Calculated properties

Compound	Space group	Case	Functional	Remark	Result
HfSnSSe3	-	two-dimensional structure, strained -1.5% along both in-plane axes	GGA-PBEsol	-	average nearest-neighbour interatomic distance 2.597 Å; geometric thickness (center to center of the outermost atoms) 3.223 Å; shortest Sn–X distance (X in the first shell) 2.664 Å; longest center-to-vertex distance in the Sn coordination polyhedron 2.748 Å
Mg3ZnO4	Pm-3m	-	r2SCAN meta-GGA	-	calculated VBM–CBM gap 3.05 eV
GeSb2S2Te2	-	sheet, -0.8% biaxial strain in its plane	HSE06@PBE	-	calculated VBM–CBM gap 1.32 eV
Nb5C2N3	R-3m	-	GGA-PBE	-	V/N 11.0 Å3/atom
Zn4SSe2Te	P3m1	-	SevenNet-0 (machine-learned potential)	-	heat of formation -0.65 eV atom⁻¹
Ge2CO6	C222	-	GGA-PBE	-	heat of formation -1.22 eV atom⁻¹
Ge2ZrSiO6	Pmm2	-	r2SCAN meta-GGA	doubtful: it includes the strain energy of another functional's geometry	heat of formation -2.15 eV atom⁻¹
wurtzite GaAs	P63mc	+2.4% uniaxial strain along [0001]	MACE-MPA-0 (machine-learned potential)	-	elastic strain energy 5.110 meV atom⁻¹; σ_uniaxial (tensile > 0) 2.819 GPa
tetrataenite (NiFe)	-	+1.5% strain along [001], no Poisson relaxation	EAM (force field)	-	elastic strain energy 2.931 meV atom⁻¹; σ_uniaxial (tensile > 0) 5.851 GPa
Ta3NbCo8	R3m	spin polarization neglected	GGA-PBE	-	N(E) within ~0.4 eV of EF 1.431 states/eV per atom
FePtNi	P3m1	-	GGA-PBE	-	V/N 13.1 Å3/atom
NbVGa6	C2/m	-	MACE-MPA-0 (machine-learned potential)	-	V/N 15.3 Å3/atom